- Bi2Fe4O9 (Pbam, no. 55): DFT-r2SCAN shear modulus 45 GPa, Young's modulus 115 GPa